First-principles data

| crystal | symmetry | system | functional | formation energy [eV/atom] |
|---|---|---|---|---|
| CaPd | Pm-3m, #221 | - | BEEF-vdW | -0.72 |
| HfMo2O8 | P-31m | no spin | r²SCAN+rVV10 | -2.56 |
| AlCr2S4 | Fd-3m, #227 | - | r2SCAN | -1.08 |
| Mg28Cd2ZnGeO32 | I4/mmm | - | r²SCANh | -2.71 |